Calculated properties

YPr (#166) was studied in PBE (remark: not the ground state), where its net magnetization equals 1.32 Bohr magnetons per atom.
Within PBEsol, SnVS₄ (#156) (-2.25% biaxial strain in the (0001) plane, other dimensions held) is found to have a net magnetization of 0.17 Bohr magnetons per atom.
BaCr2As2 (I4/mmm) was studied in r²SCAN, where its net magnetization equals 0.00 Bohr magnetons per atom.
Ni₂Sr₃O₅ (#71) was studied in PBE, where its net magnetization equals 0.07 Bohr magnetons per atom.
Within r²SCAN, FeCr₃Li₃O₈ (#2) is found to have a net magnetization of 0.19 Bohr magnetons per atom.
Within r2SCAN+rVV10, B2 FeCo (#221) (-2% biaxial strain in the (001) plane) is found to have a net magnetization of 2.39 Bohr magnetons per atom. When unstrained FeCo (ordered CsCl type, Pm-3m) is measured, the saturation moment per atom is 2.5 μB (298 K, atomically ordered, approximate value).
Ir₃Pt₂CoFe₂ (#25) (-3% biaxial strain in the (010) plane) was studied in PBEsol, where its net magnetization equals 0.89 Bohr magnetons per atom.
Within PBEsol, NiCoFe₂ (#123) is found to have a net magnetization of 1.94 Bohr magnetons per atom.
Within PBE, SnFe₄Si₃ (#146) (+1% uniaxial strain along [0001]) is found to have a net magnetization of 0.51 Bohr magnetons per atom.
Within r²SCAN, Ca5V5O14 (P1) is found to have a net magnetization of 0.29 Bohr magnetons per atom.
CoVZr (#38) was studied in PBE, where its net magnetization equals 0.00 Bohr magnetons per atom.
Within r²SCAN, NiHgLiF₆ (#163) is found to have a net magnetization of 0.00 Bohr magnetons per atom.
Mn₃Li₅Si₂O₁₀ (#1) was studied in PBE+U, where its net magnetization equals 0.20 Bohr magnetons per atom.
Al₂NiTi (#225) (at 4.5 GPa) was studied in PBE (remark: doubtful), where its net magnetization equals 0.00 Bohr magnetons per atom.
Within PBE, AlCo₈Mo₃ (#160) is found to have a net magnetization of 0.45 Bohr magnetons per atom.
Fe₁₁MgO₁₆ (#25) was studied in PBE+U, where its net magnetization equals 0.14 Bohr magnetons per atom.
rhombohedral CrBr₃ (-1.5% biaxial strain in the (0001) plane, other dimensions held) was studied in vdW-DF-C09, where its net magnetization equals 0.75 Bohr magnetons per atom. In the lab, unstrained CrBr3 (R-3) shows a saturation moment per atom of 0.75 μB (extrapolated to 0 K).
Cr₂CuAgSe₄ (#8) was studied in r²SCAN, where its net magnetization equals 0.75 Bohr magnetons per atom.
Ba5CoPb3O12 (Cm) was studied in PBE+U, where its net magnetization equals 0.14 Bohr magnetons per atom.
Within HSE06, ScFeLa₂O₆ (#123) (at 5 GPa) is found to have a net magnetization of 0.30 Bohr magnetons per atom.
VZnSrO₄ (#107) was studied in PBE, where its net magnetization equals 0.11 Bohr magnetons per atom.
GaFeCa (#164) was studied in PBE, where its net magnetization equals 0.00 Bohr magnetons per atom.
Fe3CoPtNi (P4mm) was studied in r²SCAN, where its net magnetization equals 1.97 Bohr magnetons per atom.
Within PBE, Ba2RuNbO6 (P4/mmm) (+3% biaxial strain in the (001) plane, other dimensions held) is found to have a net magnetization of 0.14 Bohr magnetons per atom.